DFT results

## amorphous In-Zn oxide (In:Zn = 5:1), In atom (bonded to 5 O and 1 H; to 6 O without the defect; 1.90 Å from the defect) at interstitial H (charge -1; as H on metal; nearest metals Zn at 1.7 Å, In at 1.9 Å, In at 2.3 Å, In at 3.1 Å and In at 3.4 Å)
HSE06 on r2SCAN geometries results
remark: such values missed their lab check, which had only other elements; a learned potential made the glass; usually not the lowest form at this charge
¹¹⁵In C_Q: 270 MHz

## amorphous 3:1:1 indium-gallium-zinc oxide, In atom (bonded to 6 O; 2.71 Å from the defect) at an O vacancy holding two H (charge +2; as one H on metal and a hydroxyl; the missing O was bonded to 4 In; nearest metals In at 2.1 Å, In at 2.5 Å, In at 2.6 Å, In at 3.1 Å and In at 3.7 Å)
LAK on r2SCAN geometries results
remark: such values missed their lab check, which had only other elements; a learned potential made the glass; the sign means little, as η is near 1
¹¹⁵In C_Q: 215 MHz

## amorphous 1:3:2 indium-gallium-zinc oxide, In atom (bonded to 5 O; 3.84 Å from the defect) at an O vacancy (charge +2; the missing O was bonded to 2 Ga; nearest metals Ga at 1.6 Å, Ga at 2.7 Å, Zn at 2.8 Å, Ga at 3.1 Å and In at 3.5 Å)
r²SCAN results
remark: such values missed their lab check, which had only other elements; a learned potential made the glass; includes a lasting rearrangement of the glass
¹¹⁵In C_Q: -199 MHz
quadrupolar asymmetry: 0.88

## amorphous 2:1:1 indium-gallium-zinc oxide, In atom (bonded to 5 O; to 6 O without the defect; 3.80 Å from the defect) at interstitial H (charge -1; as a hydroxyl; nearest metals In at 2.4 Å, Ga at 2.5 Å, In at 2.8 Å, In at 2.8 Å and In at 3.2 Å)
HSE06 on r2SCAN geometries results
remark: such values missed their lab check, which had only other elements; a learned potential made the glass; it may ionize in a larger cell; metals trap two of the electrons, and in HSE06 such forms are almost never as stable as charge +1; includes a lasting rearrangement of the glass
¹¹⁵In C_Q: 244 MHz

## a-In2O3, In atom (bonded to 6 O; 2.72 Å from the defect) at interstitial H (charge +1; as a hydroxyl; nearest metals In at 2.4 Å, In at 2.7 Å, In at 2.8 Å, In at 2.9 Å and In at 3.7 Å)
HSE06 on r2SCAN geometries results
remark: such values missed their lab check, which had only other elements; a learned potential made the glass
¹¹⁵In C_Q: -162 MHz

## amorphous 2:1:3 indium-gallium-zinc oxide, In atom (bonded to 4 O; to 5 O without the defect; 2.39 Å from the defect) at an O vacancy (charge +2; the missing O was bonded to 3 In and 1 Zn; nearest metals Zn at 2.1 Å, In at 2.2 Å, In at 2.4 Å, In at 2.6 Å and In at 3.5 Å)
r²SCAN results
remark: such values missed their lab check, which had only other elements; a learned potential made the glass; includes a lasting rearrangement of the glass
¹¹⁵In C_Q: 214 MHz
quadrupolar asymmetry: 0.45

## amorphous 2:3:1 indium-gallium-zinc oxide, In atom (bonded to 6 O at 2.06 to 2.39 Å), defect-free, quenched sample 5
HSE06 on r2SCAN geometries results
remark: such values missed their lab check, which had only other elements; a learned potential made the glass
¹¹⁵In C_Q: 154 MHz

## amorphous InGaO_x (In/Ga = 1/1), In atom (bonded to 5 O at 2.05 to 2.56 Å), defect-free, quenched sample 5
HSE06 on r2SCAN geometries results
remark: such values missed their lab check, which had only other elements; a learned potential made the glass
¹¹⁵In C_Q: -210 MHz

## amorphous In-Ga oxide (In:Ga = 2:1), In atom (bonded to 5 O; 3.61 Å from the defect) at an O vacancy (charge 0; the missing O was bonded to 1 In and 2 Ga; nearest metals In at 1.8 Å, Ga at 1.8 Å, Ga at 2.7 Å, Ga at 3.0 Å and In at 3.6 Å)
HSE06 on r2SCAN geometries results
remark: such values missed their lab check, which had only other elements; a learned potential made the glass; the structure isn't a minimum in HSE06; it may ionize in a larger cell
¹¹⁵In C_Q: -339 MHz

## amorphous InGaO_x (In/Ga = 1/2), In atom (bonded to 5 O; 3.56 Å from the defect) at an O vacancy with two H 3.5 and 4.1 Å away (charge 0; as two H on metals; the missing O was bonded to 1 In and 2 Ga; the metals nearest to the vacant site are Ga at 2.0 Å, In at 2.0 Å, Ga at 2.3 Å, In at 3.0 Å and In at 3.5 Å)
LAK on r2SCAN geometries results
remark: such values missed their lab check, which had only other elements; a learned potential made the glass
¹¹⁵In C_Q: -121 MHz

## amorphous 3:2:1 indium-gallium-zinc oxide, In atom (bonded to 5 O and 1 H; to 6 O without the defect; 2.22 Å from the defect) at an O vacancy holding one H (charge +1; as H on metal; the missing O was bonded to 3 In and 1 Ga; nearest metals In at 2.1 Å, In at 2.3 Å, In at 2.3 Å, Ga at 2.4 Å and Ga at 3.7 Å)
HSE06 on r2SCAN geometries results
remark: such values missed their lab check, which had only other elements; a learned potential made the glass
¹¹⁵In C_Q: 230 MHz

## amorphous 10:1:1 indium-gallium-zinc oxide, In atom (bonded to 6 O; 3.56 Å from the defect) at interstitial H (charge -1; as H on metal; nearest metals In at 1.8 Å, Zn at 2.7 Å, In at 2.9 Å, In at 3.3 Å and Ga at 3.3 Å)
HSE06 on r2SCAN geometries results
remark: such values missed their lab check, which had only other elements; a learned potential made the glass; the structure isn't a minimum in HSE06; usually not the lowest form at this charge
¹¹⁵In C_Q: -244 MHz